{"compound": "monoclinic Cd3Ni2InO6 (cadmium nickel indium oxide)", "space_group": "C2/m", "method": "r2SCAN", "transparency bandwidth above the lowest plasmon energy [eV]": 0.00, "spectral bandwidth of optical hyperbolicity [eV]": 0.00, "chroma √(a*² + b*²)": 17, "L*": 35, "a* value": -5, "colour coordinate b*": -17}